[GGA-PBE] delafossite AgTaN2, +1% (0001) biaxial strain: hole mass (harmonic mean over directions) = 0.331 m_e, energy relative to the unstrained cell = 3.030 meV/atom, mean in-plane stress, positive in tension = 3.663 GPa
[vdW-DF-cx] ordered AlP0.25As0.5Sb0.25 in Amm2: hole mass (harmonic mean over directions) = 0.232 m_e
[GGA-PBEsol] ordered InTe0.25Se0.25S0.5, freestanding sheet: hole mass (harmonic mean over directions) = 0.230 m_e
[GGA-PBE] ordered GeTe0.5Se0.5, freestanding sheet, uniaxial strain ε_xx = +2%, x ∥ shortest lattice vector: hole mass (harmonic mean over directions) = 0.272 m_e, energy relative to the unstrained cell = 1.806 meV/atom, uniaxial stress, positive in tension = 0.671 N/m
[rev-vdW-DF2] Hf3N2O3 in Cmcm, +0.75% uniaxial deformation along [001]: hole mass (harmonic mean over directions) = 0.994 m_e
[GGA-PBEsol] SbTaO4 in Pmn21 (remark: doubtful): hole mass (harmonic mean over directions) = 1.950 m_e
[GGA-PBEsol] LiAgCl2 in R3m: hole mass (harmonic mean over directions) = 1.907 m_e, shear modulus (Hill average) = 4.50 GPa, Young's modulus (Hill average) = 12.80 GPa, elastic constant C11 = 32.25 GPa, elastic constant C12 = 23.50 GPa
[rev-vdW-DF2] arsenolite (As2O3) in Fd-3m (remark: doubtful): hole mass (harmonic mean over directions) = 4.123 m_e
[rev-vdW-DF2] Sn2AsF in Pmn21 (remark: doubtful): hole mass (harmonic mean over directions) = 0.509 m_e
[GGA-PBEsol] magnesium zinc sulfide (Mg6ZnS7) in R-3m, +2% [0001] uniaxial strain, lateral dimensions fixed: hole mass (harmonic mean over directions) = 0.961 m_e, energy relative to the unstrained cell = 3.109 meV/atom, uniaxial stress, positive in tension = 2.998 GPa
[PBEsol+D3] ordered Ga1.5Al0.5O3 in Cm, +1.6% [010] uniaxial strain, lateral dimensions fixed (remark: doubtful): hole mass (harmonic mean over directions) = 3.785 m_e
[GGA-PBEsol] yttrium scandium gallium nitride (YSc2Ga3N6) in P3m1, pressure: 9 GPa: hole mass (harmonic mean over directions) = 0.639 m_e